r²SCAN gives Ni8PtB2 (C2/m, No. 12) a mean Bader atomic volume of nickel of 10.2 Å³, a mean Bader atomic volume of platinum of 16.9 Å³ and a mean Bader atomic volume of boron of 7.1 Å³.

r²SCAN predicts that Sr3Ga2S6 (C2/c, No. 15) has a mean Bader atomic volume of strontium of 19.7 Å³, a mean Bader atomic volume of gallium of 11.8 Å³ and a mean Bader atomic volume of sulfur of 31.6 Å³.

r²SCAN predicts that Y3AgAl3Sn2 (P-62m, No. 189) has a mean Bader atomic volume of yttrium of 17.0 Å³, a mean Bader atomic volume of silver of 27.4 Å³, a mean Bader atomic volume of aluminum of 17.8 Å³ and a mean Bader atomic volume of tin of 35.5 Å³.

r²SCAN+rVV10 gives Cs2AgI5 (Fmmm, No. 69) a mean Bader atomic volume of cesium of 40.6 Å³, a mean Bader atomic volume of silver of 28.2 Å³ and a mean Bader atomic volume of iodine of 51.0 Å³.

r²SCAN+U gives EuCrF5 (P21/c, No. 14) a mean Bader atomic volume of europium of 17.5 Å³, a mean Bader atomic volume of chromium of 8.2 Å³ and a mean Bader atomic volume of fluorine of 16.0 Å³.

r²SCAN predicts that Sc2Ru5GaSi2 (P4/mbm) has a mean Bader atomic volume of scandium of 10.3 Å³, a mean Bader atomic volume of ruthenium of 19.0 Å³, a mean Bader atomic volume of gallium of 12.7 Å³ and a mean Bader atomic volume of silicon of 9.8 Å³.

r²SCAN+rVV10 predicts that C16H19NO2 (C2, No. 5) has a mean Bader atomic volume of carbon of 10.4 Å³, a mean Bader atomic volume of hydrogen of 6.0 Å³, a mean Bader atomic volume of oxygen of 17.1 Å³ and a mean Bader atomic volume of nitrogen of 14.1 Å³.

r²SCAN predicts that PaNiRh2 (P4/mmm) has a mean Bader atomic volume of protactinium of 17.3 Å³, a mean Bader atomic volume of nickel of 12.4 Å³ and a mean Bader atomic volume of rhodium of 16.4 Å³.

r²SCAN predicts that W2RhB2 (Immm, No. 71) has a mean Bader atomic volume of tungsten of 13.1 Å³, a mean Bader atomic volume of rhodium of 13.9 Å³ and a mean Bader atomic volume of boron of 7.8 Å³.

r²SCAN gives MnRh (Cmmm, No. 65) a mean Bader atomic volume of manganese of 10.8 Å³ and a mean Bader atomic volume of rhodium of 16.8 Å³.

r²SCAN gives Pb2Pa2S7 (Imm2, No. 44) a mean Bader atomic volume of lead of 24.0 Å³, a mean Bader atomic volume of protactinium of 18.5 Å³ and a mean Bader atomic volume of sulfur of 24.3 Å³.

r²SCAN predicts that Y4RhPd2 (R-3m, No. 166) has a mean Bader atomic volume of yttrium of 17.3 Å³, a mean Bader atomic volume of rhodium of 27.2 Å³ and a mean Bader atomic volume of palladium of 34.4 Å³.